Calculated properties

We ran PBEsol on the (110) surface of FeRhPdZn in F-43m (8.4 Å film) (remark: doubtful) and found that its spin polarization around the Fermi energy is -62.60 %.